First-principles data

r2SCAN gives trigonal CuAuLaCa in P3m1 (constrained to the CaLaIrCu lattice) a DOS within ~0.2 eV of EF of 0.872 states/eV per atom, an avg. Fermi velocity vF of 2.856 10⁵ m/s, a direction-averaged ωp of 3.361 eV, an unscreened plasma energy in the basal plane of 3.431 eV, an intraband plasma energy for polarisation parallel to the c axis of 3.216 eV and a ⟨ρλ⟩ (orientational average) of 15.10 10⁻¹⁶ Ω m².

PBEsol gives monoclinic Au8Pt2NbTa in C2/m (constrained to the TaNbPt2Pd8 lattice) a lowest q = 0 optical phonon frequency ν_opt (minus sign if imaginary) of 67.05 1/cm.